Calculations on a Zn atom (bonded to 4 O; to 5 O without the defect; 1.91 Å from the defect) at an O vacancy (charge +2; the missing O was bonded to 1 In, 1 Ga and 2 Zn; nearest metals Zn at 1.9 Å, Ga at 2.1 Å, Zn at 2.5 Å, In at 3.0 Å and Ga at 3.1 Å) in amorphous-phase InGaZnO4 with r2SCAN meta-GGA (remark: not checked against measurements; a learned potential made the glass; without the cell's charged background, about 0.2 eV higher per unit of positive charge; with the core hole its sign may differ) yield an initial-state Zn 1s core-level shift (CLS) from the mean Zn binding energy in the defect-free film of -0.11 eV and a defect-induced initial-state shift in the Zn 1s binding energy of the same atom of 0.05 eV.
With r2SCAN+rVV10, we obtain for one Na atom on free-standing monolayer 1T-ZrS2 with one S vacancy in the upper face (remark: not checked against measurements; a trap on the path costs more to leave) a penetration barrier from above, relative to the landing site of 2.88 eV and a permeation barrier through the sheet from the lower side, relative to the adsorption site where the atom lands of 3.19 eV.
Calculations on the gas-phase dissociative electron attachment e⁻ + Sb(OEt)3 → Sb(OEt)2⁻ + OEt with r2SCAN-D4//ωB97X-D3(BJ) (remark: not checked against measurements; a structure keeps a stray imaginary mode) yield a 0 K thermochemical limit for the reaction of 1.89 eV.
With ωB97M-V//ωB97X-D3(BJ), we obtain for the gas-phase dissociation Hhfac⁻ → CF3C(OH)CC(O)CF3⁻ + H (parent molecule: hexafluoroacetylacetone (enol)) (remark: not checked against measurements) a dissociation energy at 0 K of 3.40 eV.
With r2SCAN meta-GGA, we obtain for an O atom (bonded to 4 In; 3.15 Å from the defect) at an O vacancy holding two H (charge 0; as two H on metals; the missing O was bonded to 3 In and 1 Zn; nearest metals In at 2.0 Å, In at 2.5 Å, Zn at 2.5 Å, In at 2.7 Å and In at 2.8 Å) in non-crystalline In–Ga–Zn oxide with [In]:[Ga]:[Zn] = 5:1:3 (remark: not checked against measurements; a learned potential made the glass; includes a lasting rearrangement of the glass; with the core hole its sign may differ) an initial-state O 1s core-level shift (CLS) from the mean O binding energy in the defect-free film of 0.10 eV and a defect-induced initial-state shift in the O 1s binding energy of the same atom of 0.04 eV.
With DFT (PBEsol), we obtain for randomly distributed Si vacancies in CoSi (space group P2_13) (12.0 per 100 lattice sites, i.e. 24% of the Si sublattice, ferromagnetic initialization) a shortest Si–Si distance of 2.52 angstrom, a minimum Si–Co nearest-neighbor distance of 2.16 angstrom and a shortest Co–Co distance of 2.25 angstrom.
Calculations on an isolated neutral Pd–W atom pair (lowest electronic state found, relative to the separated-atom limit) with scalar-relativistic MP2 (remark: not checked against measurements; lacks spin-orbit coupling, which matters here) yield an interaction potential at an internuclear distance of 1.1 Å of 142.2 eV, an interaction potential at an internuclear distance of 1.2 Å of 86.49 eV, an interaction potential at an internuclear distance of 1.3 Å of 52.16 eV, an interaction potential at an internuclear distance of 1.4 Å of 30.96 eV, an interaction potential at an internuclear distance of 1.5 Å of 17.69 eV and an interaction potential at an internuclear distance of 1.6 Å of 9.595 eV.
Calculations on the reaction O-H* + Mo(NMe2)4 → O-Mo(NMe2)3* + HNMe2 (Mo(NMe2)4 = tetrakis(dimethylamido)molybdenum) at a full inhibitor layer of acetylacetone (enol) (bound by Hacac + OH* → C5H7O2* + H2O; 3.6 per nm²), less one molecule per cell, on amorphous Al2O3 with 7.2 OH/nm² (1.11 nm² supercell, gas pressure 10 Pa) with transition-state theory on rev-vdW-DF2//r2SCAN+rVV10 (remark: not checked against measurements; one patch of a glass that a learned potential made; the slab has a lower form; with estimated vibrations) yield an Arrhenius activation energy Ea with the adsorbed state as initial state, T = 250 °C of 2.30 eV, a log10 of the rate constant from the adsorbed state in s⁻¹ at 250 °C of -12.8, a log10(k_rev/s⁻¹) at 250 °C of 10.0 and a log10 of the reaction probability at 250 °C of -26.5.
Calculations on an O atom (in O2; bonded to O, and to 2 Ir of the surface) of reacted O3 (split into O2 (on Ir) and O (on Ir)) on (2×2) phase of fcc-site O on Ir(111) at 1/4 ML coverage (0.98 nm⁻² coverage) with r2SCAN+rVV10 (remark: other products may be lower) yield a bond distance R(O–O) of 1.42 angstrom, an O–Ir bond length to the surface of 2.14 angstrom and a height above the topmost non-hydrogen atom of the adsorbate-free surface of 0.5 angstrom.
With RPBE//r2SCAN+rVV10, we obtain for the reaction H* + H* → H2(g) (recombinative desorption) at the two atoms of one dimer (Ge-H and Si-H) on clean Ge(001)-(2×1) apart from the reaction site (in-plane supercell area 2.56 nm²) (remark: r2SCAN+rVV10 missed its lab check on barriers; a higher saddle may lie on the way; other bonds change too; the surface rearranged as it relaxed) an activation energy Ea of 1.78 eV and a reverse activation barrier measured from the adsorbed final state of 0.70 eV.
With PBE0-D3(BJ), we obtain for the gas-phase reaction Mo(NtBu)2(StBu)2 + SiH4 → Mo(NtBu)2H(StBu) + SiH3(StBu) (remark: not checked against measurements) an enthalpy of reaction at 298 K of 64.3 kJ/mol and a ΔrS(298 K, 1 bar) of 61 J/(mol K).
With r2SCAN meta-GGA, we obtain for the Σ41 (443)[1-10] symmetric tilt grain boundary in CsCl-type NiAl (remark: not checked against measurements) an interfacial work of separation of 3.34 J/m^2.
Calculations on an In atom (neighbours O at 2.07, 2.13, 2.13, 2.19 and 2.48 Å; nearest metal Ga at 3.09 Å; 4.04 Å from the defect) at an O vacancy holding two H (charge +1; as H2; the missing O was bonded to 1 In, 2 Ga and 1 Zn; nearest metals Ga at 2.1 Å, Ga at 2.3 Å, In at 2.4 Å, Zn at 2.8 Å and Ga at 3.4 Å) in non-crystalline In–Ga–Zn oxide with [In]:[Ga]:[Zn] = 2:3:1 with HSE06 on r2SCAN geometries (remark: a learned potential made the glass; this form is never the stable one in HSE06) yield a Ns↑ − Ns↓ in the atom's PAW sphere of 0.003 electrons, a spin-up minus spin-down p occupancy of the atom's PAW sphere of 0.000 electrons and a l = 2 spin population in the atom's PAW augmentation sphere of 0.000 electrons.
Calculations on the reaction CH2C(C)C(C)CH2O* → CH2C(C)C(C)CH2* + O* on Ru(0001) precovered with 11.8 O per nm² (1.02 nm² cell) with harmonic transition-state theory on rev-vdW-DF2 (remark: this method missed its lab check on clean surfaces' barriers) yield a log10 of the rate constant of the forward reaction in s⁻¹ at 200 °C of 6.2, a log10 of the rate constant of the forward reaction in s⁻¹ at 300 °C of 7.5, a log10 of the rate constant of the forward reaction in s⁻¹ at 400 °C of 8.4 and a 300 °C reverse rate constant per site at unit coverages, log10(k/s⁻¹) of -1.7.
Calculations on the divacancy (V_Ge–V_Ge) in Ge (at the measured lattice, charge -3, spin 1/2, about C1 symmetry, nucleus: Ge with 3 Ge at 2.49 to 2.52 Å, with the most spin) with DD-PBE0 on HSE06 geometries (remark: probably depends on the cell's size; sensitive to the k-mesh; rough, as it's sensitive to the k-mesh; the isotropic part lacks core polarization) yield an isotropic hyperfine coupling A_iso of the ⁷³Ge nucleus of -146 MHz and a ⁷³Ge dipolar hyperfine constant T (A∥ = a_iso + 2T) of -4.48 MHz.
Calculations on the aqueous cleavage of the Si-O bond of Si(CH3)2(CH2OC(O)(C(CH3)(=CH2)))-OCH3 by OH⁻ (3 further explicit waters, etchant at 1 mol/L, associative path) with LC-ωPBE-D3(BJ)/SMD//B3LYP-D4 (remark: this method missed its lab check) yield a Δ‡G at 25 °C (greatest increase from the reactants or any preceding local minimum) of 61.3 kJ/mol and a log10 of the Eyring rate constant per bond (s⁻¹) at 25 °C and 1 M etchant of 2.1.
Calculations on the reaction SiCl* + H* → HCl* + Si* on Rh(111) with rev-vdW-DF2 (remark: not checked against measurements) yield a reaction energy with each species adsorbed separately of 1.57 eV.
Calculations on the elementary step NH2* + * → NH* + H* on θ-CuAl2(001) with Al termination with rev-vdW-DF2 (remark: not checked against measurements) yield a reaction energy with each species adsorbed separately of -0.17 eV.
Calculations on a bilayer of H-MoSTe (S-Mo-Te from the bottom) on WSe2 midway between AbA BaB and AbA CbC stacking (bottom-up stacking notation, uppercase anions, strained into a commensurate 1×1 cell) with RPA@PBEsol on r2SCAN+rVV10 geometries (remark: not checked against measurements; sensitive to the layer spacing, which this method didn't relax) yield a ΔE relative to AbA BaB stacking of 16.57 meV per unit cell.
With HSE06 hybrid DFT, we obtain for a near-interface V_O at the 4H-SiC(11-20)/SiO2 interface (0.0 Å into the amorphous SiO2 from interface 1, total charge 0, reaction: Si-Si + H2 → Si-H + H-Si) (remark: one path at one site in one model; may include a change elsewhere in the stack; not checked against measurements) a transition-state energy relative to the isolated neutral site and gas-phase H2 of 2.27 eV and an EFS − E(site⁰) − E(H2, gas) of 0.41 eV.
Calculations on Cl in place of one Ir atom 2.3 Å below the Al/Ir-terminated IrAl(110) surface (Cl relaxes off the site) with BEEF-vdW on rescaled rev-vdW-DF2 geometries (remark: the same calculation in rev-vdW-DF2 missed its lab check on pure metals; metastable, as the impurity lies over 1 eV lower away from the site) yield a Cl_Ir defect formation energy with chemical potentials fixed by gas-phase HCl minus ½ H2 for Cl and the elemental solid for Ir of 4.52 eV and an energy change on moving the impurity to this site from an equivalent site 4.4 Å below the surface of -1.00 eV.
Calculations on a (110)-oriented rock-salt SrO/BaO superlattice (2 and 1 cation planes in turn, stress-free, space group Immm, pseudocubic axes a ≤ b, single domain at 0 K and fixed strain) with r2SCAN+rVV10 with PBEsol's Born charges and ε∞ (remark: not checked against measurements) yield a secant permittivity along the layer normal between ±1 MV/cm of 23.8, an induced polarization P_ind (1 MV/cm, E ⊥ layers) of 2.02 μC cm⁻² and a volumetric energy density on charging to 1 MV cm⁻¹ perpendicular to the layer planes of 1.01 J/cm³.
Calculations on the conversion of surface-bound N(CH3)2 and HCOOH into surface-bound HN(CH3)2 and HCOO on W(110) with RPBE//rev-vdW-DF2 yield an activation barrier from reactants adsorbed at infinite separation of 0.51 eV.
Calculations on Al-site Ru at the commensurate RuAl(110)/3C-SiC(111) heterointerface, Si-terminated on the SiC side (most stable site, 1.64 nm² per antisite atom, 13:20 coincidence of surface unit cells, 16.1° in-plane rotation, strain in SiC of 0.8% and -1.3%) with r2SCAN meta-GGA (remark: an idealized interface, with no sites tried inside the SiC; the host has moments that may be an artifact) yield a minimum Ru-Si distance from the antisite atom of 2.39 angstrom, a distance from the Ru antisite atom to the nearest other Ru atom of 2.49 angstrom, a minimum Ru-Al distance from the antisite atom of 2.89 angstrom, a Bader atomic charge, Ru antisite atom of -0.43 e, a Hirshfeld-derived magnetic moment on the antisite Ru atom of 0.01 μB and a volume of the Voronoi cell centred on the Ru antisite atom of 13.6 Å³.
With r2SCAN ΔSCF, we obtain for the H-Li pair (H_i–Li_Zn) in ZnO (charge 0, atom: Zn with 4 O at 1.96 to 2.00 Å and 1 Li at 2.61 Å, 2.6 Å from the defect) (remark: such values missed their lab check, which had only other elements) a Zn 2p binding energy shift with respect to the pristine bulk of -0.02 eV, a Zn 2p BE shift due to initial-state effects, relative to the perfect lattice of 0.01 eV and a final-state contribution to the Zn 2p core-level shift relative to the perfect crystal of -0.03 eV.
With r2SCAN-D4//rev-vdW-DF2, we obtain for the sublimation Ga2(C8H18As)2(Et)4(s) → Ga2(C8H18As)2(Et)4(g) (C8H18As has SMILES CC(C)(C)[As-]C(C)(C)C) (hypothetical molecular crystal built by substitution into the In analogue's structure, P2/c, 2 f.u. per primitive cell) (remark: the same calculation in rev-vdW-DF2 missed its lab check on differences between like compounds) a magnitude of the static lattice energy (vibrations neglected) of 135.3 kJ/mol, an enthalpy of sublimation at 298 K of 132.4 kJ/mol and a change in D4 dispersion energy on sublimation (static, gas minus crystal) of 100.6 kJ/mol.
With r2SCAN with semicore states, we obtain for a Ga atom (bonded to 5 O at 1.82 to 2.01 Å) in non-crystalline In–Ga–Zn oxide with [In]:[Ga]:[Zn] = 1:3:2 (defect-free quenched configuration #3) (remark: such values missed their lab check; a learned potential made the glass) a gallium-71 quadrupolar coupling C_Q of -18.2 MHz.
With ωB97M-V/SMD//B3LYP-D4, we obtain for the second intermediate in the aqueous cleavage of the Ge-Ge bond of GeF3-GeH3 (a cluster model of germanium) by water (3 further explicit waters, in pure water, associative path; at this point: adduct) a Wiberg bond index (WBI) for the Ge-Ge bond to the departing group of 0.90, a net atomic charge of the germanium centre from intrinsic atomic orbitals of 1.43 e and an IAO atomic charge on the departing Ge atom of 0.28 e.
With HSE06 hybrid DFT, we obtain for an interstitial Pt atom (Pt_i) in GaN (lowest formation energy configuration for each q) (remark: not checked against measurements) a relaxation volume in charge state +2 with the Fermi level at the valence band maximum of 23.1 Å³, a defect relaxation volume in charge state +2 at EF = E_CBM of 35.3 Å³, a ∂E^f/∂ε_biax, (001) plane, tensile ε > 0, q = +2, EF = VBM of -436 meV/%, a rate of change of the formation energy with uniaxial-stress tensile strain along [100], q = +2, Fermi energy at the valence band edge, lowest value over orientations of -150 meV/% and a max. dE_f/dε over orientations (uniaxial stress ∥ [100], tensile ε > 0, q = +2, EF = E_VBM) of -144 meV/%.
Calculations on *SiICH3 → *SiCH3 + *I on t-MoSi2(112) (tetragonal phase, Si-terminated) with harmonic transition-state theory on r2SCAN+rVV10//rev-vdW-DF2 (remark: the same calculation in rev-vdW-DF2 missed its lab check on barriers; the saddle is mainly another motion than the bond's breaking) yield a log10 of the rate constant of the forward reaction in s⁻¹ at 200 °C of 10.5, a log10 of the rate constant of the forward reaction in s⁻¹ at 300 °C of 10.9 and a log10 of the rate constant of the forward reaction in s⁻¹ at 400 °C of 11.1.
With PBE0-D3(BJ)//ωB97X-D3(BJ), we obtain for the gas-phase reaction e + AsOCl → AsCl + O⁺ + 2e (remark: not checked against measurements) a 0 K thermochemical limit for the reaction of 18.81 eV.
Calculations on H substituting for Se (H_Se) in 2H-WSe2 (space group P6_3/mmc) with r2SCAN+rVV10 with HSE06 band edges (remark: such peaks were too low in GaN; this method missed its lab check on levels) yield a photoluminescence peak energy for radiative recombination of a valence-band hole with the defect in charge state -1 of 0.84 eV.